Calculated properties

Within PET-OMat-S (machine-learned potential), InGaAsSb in R3m is found to have a mean atomic volume of 29.8 Å³/atom. Within PET-OMat-S (machine-learned potential), SnGe in F-43m (at 1.5 GPa) (remark: without LO-TO splitting) is found to have a highest phonon wavenumber at q = 0 (without LO–TO splitting) of 230 1/cm. KSbS2 in C2/c (+1.12% shear strain between [001] and [010]) was studied in DFT (r2SCAN), where its conduction-band effective mass equals 0.49 m₀. Ag2 As1 Na1 S4 in I-42m, no. 121 was studied in RPBE, where its conduction-band effective mass equals 0.27 m₀. Within DFT (PBEsol), ordered Al0.75In0.25P in P-43m, no. 215 is found to have a conduction-band effective mass of 0.46 m₀. Within PBE+D3(BJ), S4 Sn1 Zr1 in P-3m1, no. 164 is found to have a heat of formation of -1.11 eV atom⁻¹. Within PET-OMAD-S (machine-learned potential), Nb1 O8 Ta2 W1 in C2/m, no. 12 (C2/m order) is found to have a mean atomic volume of 11.5 Å³/atom. As2 In3 P1 in P3m1, no. 156 (-1% uniaxial strain along [0001]) was studied in DFT (PBE), where its lowest optical-branch frequency at the BZ center (negative for an imaginary mode) equals 36.43 1/cm. Within DFT (r2SCAN), a 2D slab of Re1 Se1 Te1 is found to have a density of electronic states g(E) within roughly 0.2 eV on either side of the Fermi level of 0.639 states/eV per atom. Within vdW-DF-cx, MoSeTe in P63mc is found to have a computed band gap of 0.63 eV. ordered AlAs0.25Sb0.75 in I-42m, no. 121 (+1.2% biaxial strain in the (001) plane) was studied in DFT (PBEsol) (remark: doubtful), where its average high-frequency dielectric constant equals 11.70 and its n_avg (long-wavelength limit, mean over directions) equals 3.421. Within DFT-LDA, Al2 Co3 Ru3 in P-6m2, no. 187 is found to have a total magnetic moment per atom of 0.38 μB/atom.